compound  symmetry  theory  remark  magnetic moment [μB per atom]
SbP  R3m  r²SCAN  -  0.00
Tl<sub>2</sub>TeS<sub>2</sub>  #36  r²SCAN+rVV10  -  0.00
ordered Mg<sub>0.5</sub>Cd<sub>0.5</sub>Ag  #225  r²SCAN  -  0.00
LuZnPO  R-3m  r²SCAN  -  0.00
NaOs3O9  P-3m1  GGA-PBEsol  -  0.00
LaGeAsO<sub>6</sub>  #149  GGA-PBEsol  -  0.00
Cs2TlPo6  I4/mmm  r²SCAN+rVV10  -  0.00
Rb2Pb2Si4O11  P-1  r²SCAN  -  0.00
PdICl  #14  r²SCAN+rVV10  -  0.00
Ga4P3SCl  Pnma  r²SCAN+D4  -  0.00
BiTeI  #164  r²SCAN+rVV10  -  0.00
Ac<sub>3</sub>RhIr<sub>2</sub>Sn<sub>3</sub>  #189  r²SCAN  -  0.00
LiCd2SbI2  I-4m2  r²SCAN+rVV10  -  0.00
Na2RhSb  F-43m  r²SCAN  -  0.00
LiPd<sub>4</sub>H<sub>4</sub>  #87  r²SCAN  -  0.00
BaSmNi<sub>2</sub>O<sub>6</sub>  #123  r²SCAN  4f moments left out  0.10
LiAcH3  Pm-3m  BEEF-vdW  -  0.00
NiAs-type MnSe  #194  HSE06  -  0.00
CsLu2F7  Cmmm  r²SCAN  -  0.00
RbLu<sub>2</sub>F<sub>7</sub>  #66  r²SCAN  -  0.00
RaBaNH  #166  r²SCAN+rVV10  -  0.00
KNb<sub>3</sub>S<sub>6</sub>  #164  r²SCAN  the magnetic order is undecided  0.05
Na<sub>2</sub>ZnS<sub>2</sub>  #72  HSE06+D3  -  0.00
La<sub>2</sub>Rh<sub>3</sub>Si<sub>5</sub>  #72  r²SCAN  -  0.00
Na<sub>2</sub>CdTiS<sub>4</sub>  #82  r²SCAN+rVV10  -  0.00
Pt<sub>2</sub>Pb  #227  r²SCAN+rVV10  -  0.00
ZrCuGe  #139  r²SCAN  -  0.00
SbPS4  C2221  HSE06+D3  -  0.00
SrBi<sub>2</sub>O<sub>6</sub>  #162  HSE06  -  0.00
NaBaAu4  F-43m  r²SCAN  -  0.00
NaAs3Te2  P-3m1  r²SCAN  -  0.00
MoCu<sub>2</sub>Ga<sub>4</sub>  #139  r²SCAN  -  0.00